{"formula": "Ga₂O₃ (amorphous)", "case": "Ga atom (bonded to 4 O; 3.82 Å from the defect) at an O vacancy holding two H (charge 0; as two H on metals; the missing O was bonded to 3 Ga; nearest metals Ga at 1.8 Å, Ga at 1.8 Å, Ga at 2.5 Å, Ga at 3.1 Å and Ga at 3.5 Å)", "xc": "HSE06 on r²SCAN geometries", "remark": "such values missed their lab check; a learned potential made the glass", "⁷¹Ga C_Q [MHz]": -17.7}
{"formula": "amorphous In-Ga-Zn oxide (In:Ga:Zn = 1:2:1)", "case": "Ga atom (neighbours O at 1.81, 1.81 and 1.91 Å; H at 1.60 Å; nearest metal Zn at 2.72 Å; 1.6 Å from the defect) at an O vacancy holding two H (charge 0; as two H on metals; the missing O was bonded to 1 In, 2 Ga and 1 Zn; nearest metals Ga at 1.8 Å, Ga at 2.1 Å, In at 2.1 Å, Zn at 2.6 Å and Zn at 3.6 Å)", "xc": "HSE06 on r²SCAN geometries", "remark": "such values missed their lab check; a learned potential made the glass; the sign means little, as η is near 1", "⁷¹Ga C_Q [MHz]": -20.5, "electric field gradient asymmetry parameter": 0.92}
{"formula": "low-density amorphous InGaZnO₄ (5.53 g/cm³)", "case": "Ga atom (bonded to 4 O at 1.84 to 1.92 Å), defect-free, quenched sample 7", "xc": "DFT (r2SCAN)", "remark": "such values missed their lab check; a learned potential made the glass; the sign means little, as η is near 1", "⁷¹Ga C_Q [MHz]": 11.9, "electric field gradient asymmetry parameter": 0.90}
{"formula": "non-crystalline In-Ga oxide of metal composition In:Ga = 1:2", "case": "Ga atom (neighbours O at 1.87, 1.97, 2.03 and 2.10 Å; H at 1.55 Å; nearest metal Ga at 2.78 Å; 1.55 Å from the defect) at interstitial H (charge -1; as H on metal; nearest metals Ga at 1.5 Å, Ga at 2.2 Å, Ga at 2.8 Å, Ga at 3.1 Å and Ga at 3.7 Å)", "xc": "DFT (r2SCAN)", "remark": "such values missed their lab check; a learned potential made the glass; usually not the lowest form at this charge; includes a lasting rearrangement of the glass", "⁷¹Ga C_Q [MHz]": -29.7, "electric field gradient asymmetry parameter": 0.23}
{"formula": "amorphous phase of In-Ga-Zn-O with 1:4:1 cation stoichiometry", "case": "Ga atom (bonded to 4 O; 3.53 Å from the defect) at an O vacancy holding one H (charge -1; as H on metal; the missing O was bonded to 3 Ga; nearest metals Ga at 1.8 Å, Ga at 2.2 Å, Ga at 2.4 Å, Ga at 2.8 Å and Zn at 3.2 Å)", "xc": "HSE06 on r²SCAN geometries", "remark": "such values missed their lab check; a learned potential made the glass; it may ionize in a larger cell; metals trap two of the electrons, and in HSE06 such forms are almost never as stable as charge +1", "⁷¹Ga C_Q [MHz]": 21.1}
{"formula": "amorphous phase of In-Ga-Zn-O with 10:1:1 cation stoichiometry", "case": "Ga atom (bonded to 6 O; 3.67 Å from the defect) at an O vacancy holding one H (charge +1; as H on metal; the missing O was bonded to 4 In; nearest metals In at 2.0 Å, In at 2.3 Å, In at 2.6 Å, In at 2.7 Å and Ga at 3.4 Å)", "xc": "LAK on r²SCAN geometries", "remark": "such values missed their lab check; a learned potential made the glass; the sign means little, as η is near 1", "⁷¹Ga C_Q [MHz]": 13.0}
{"formula": "amorphous In-Ga-Zn oxide (In:Ga:Zn = 1:3:2)", "case": "Ga atom (bonded to 4 O at 1.84 to 1.91 Å), defect-free, quenched sample 3", "xc": "r²SCAN with semicore states", "remark": "such values missed their lab check; a learned potential made the glass", "⁷¹Ga C_Q [MHz]": 9.4}
{"formula": "amorphous phase of In-Ga-Zn-O with 1:3:6 cation stoichiometry", "case": "Ga atom (with a share of the trapped electrons; neighbours O at 1.86, 1.89 and 1.90 Å; nearest metal Ga at 2.51 Å; 1.67 Å from the defect) at an O vacancy (charge 0; the missing O was bonded to 1 In, 2 Ga and 1 Zn; nearest metals Ga at 1.7 Å, Ga at 1.7 Å, Zn at 1.8 Å, In at 2.7 Å and Ga at 3.2 Å)", "xc": "HSE06 on r²SCAN geometries", "remark": "such values missed their lab check; a learned potential made the glass", "⁷¹Ga C_Q [MHz]": -10.6, "electric field gradient asymmetry parameter": 0.67}
{"formula": "amorphous phase of In-Ga-Zn-O with 2:2:1 cation stoichiometry", "case": "Ga atom (bonded to 4 O at 1.82 to 1.89 Å) (the lower in coupling of 2 such), defect-free, quenched sample 1", "xc": "LAK on r²SCAN geometries", "remark": "such values missed their lab check; a learned potential made the glass", "⁷¹Ga C_Q [MHz]": -20.4}
{"formula": "non-crystalline Ga-Zn oxide of metal composition Ga:Zn = 1:1", "case": "Ga atom (bonded to 4 O at 1.81 to 1.91 Å), defect-free, quenched sample 2", "xc": "r²SCAN with semicore states", "remark": "such values missed their lab check; a learned potential made the glass", "⁷¹Ga C_Q [MHz]": 17.6}
{"formula": "amorphous phase of In-Ga-Zn-O with 2:1:2 cation stoichiometry", "case": "Ga atom (bonded to 5 O; 2.77 Å from the defect) at interstitial H (charge -1; as a hydroxyl; nearest metals Zn at 2.4 Å, Ga at 2.5 Å, Ga at 2.6 Å, In at 2.8 Å and Ga at 2.8 Å)", "xc": "DFT (r2SCAN)", "remark": "such values missed their lab check; a learned potential made the glass; the structure isn't a minimum in HSE06; it may ionize in a larger cell; metals trap two of the electrons, and in HSE06 such forms are almost never as stable as charge +1; includes a lasting rearrangement of the glass", "⁷¹Ga C_Q [MHz]": 7.8, "electric field gradient asymmetry parameter": 0.31}
{"formula": "amorphous phase of In-Ga-Zn-O with 3:1:1 cation stoichiometry", "case": "Ga atom (bonded to 4 O at 1.81 to 1.93 Å), defect-free, quenched sample 3", "xc": "LAK on r²SCAN geometries", "remark": "such values missed their lab check; a learned potential made the glass", "⁷¹Ga C_Q [MHz]": -21.7}
{"formula": "non-crystalline In-Ga oxide of metal composition In:Ga = 1:5", "case": "Ga atom (bonded to 4 O at 1.84 to 1.88 Å) (the lower in coupling of 2 such), defect-free, quenched sample 1", "xc": "r²SCAN with semicore states", "remark": "such values missed their lab check; a learned potential made the glass", "⁷¹Ga C_Q [MHz]": 14.3}
{"formula": "amorphous phase of In-Ga-Zn-O with 4:1:1 cation stoichiometry", "case": "Ga atom (bonded to 4 O; 2.35 Å from the defect) at interstitial H (charge -1; as a hydroxyl; nearest metals Ga at 2.3 Å, In at 2.4 Å, In at 2.6 Å, Zn at 2.7 Å and In at 2.7 Å)", "xc": "DFT (r2SCAN)", "remark": "such values missed their lab check; a learned potential made the glass; metals trap two of the electrons, and in HSE06 such forms are almost never as stable as charge +1", "⁷¹Ga C_Q [MHz]": -21.4, "electric field gradient asymmetry parameter": 0.74}
{"formula": "amorphous phase of In-Ga-Zn-O with 2:3:1 cation stoichiometry", "case": "Ga atom (bonded to 6 O; to 5 O without the defect; 3.72 Å from the defect) at an O vacancy holding one H (charge +1; as H on metal; the missing O was bonded to 1 In and 2 Ga; nearest metals Ga at 1.7 Å, In at 2.0 Å, Ga at 2.8 Å, Ga at 2.9 Å and Ga at 3.3 Å)", "xc": "LAK on r²SCAN geometries", "remark": "such values missed their lab check; a learned potential made the glass", "⁷¹Ga C_Q [MHz]": -15.7}
{"formula": "amorphous phase of In-Ga-Zn-O with 3:1:2 cation stoichiometry", "case": "Ga atom (bonded to 4 O at 1.82 to 1.94 Å), defect-free, quenched sample 4", "xc": "DFT (r2SCAN)", "remark": "such values missed their lab check; a learned potential made the glass", "⁷¹Ga C_Q [MHz]": 20.2, "electric field gradient asymmetry parameter": 0.65}
{"formula": "amorphous phase of In-Ga-Zn-O with 2:1:1 cation stoichiometry", "case": "Ga atom (bonded to 4 O at 1.80 to 1.89 Å), defect-free, quenched sample 5", "xc": "r²SCAN with semicore states", "remark": "such values missed their lab check; a learned potential made the glass", "⁷¹Ga C_Q [MHz]": -11.6}
{"formula": "amorphous In-Ga oxide (In:Ga = 1:1)", "case": "Ga atom (bonded to 5 O at 1.85 to 2.00 Å), defect-free, quenched sample 4", "xc": "HSE06 on r²SCAN geometries", "remark": "such values missed their lab check; a learned potential made the glass", "⁷¹Ga C_Q [MHz]": -14.0}
{"formula": "non-crystalline In-Ga oxide of metal composition In:Ga = 3:1", "case": "Ga atom (bonded to 5 O; 3.76 Å from the defect) at interstitial H (charge +1; as a hydroxyl; nearest metals In at 2.8 Å, Ga at 2.9 Å, In at 2.9 Å, In at 3.1 Å and In at 3.1 Å)", "xc": "DFT (r2SCAN)", "remark": "such values missed their lab check; a learned potential made the glass; includes a lasting rearrangement of the glass", "⁷¹Ga C_Q [MHz]": -12.1, "electric field gradient asymmetry parameter": 0.55}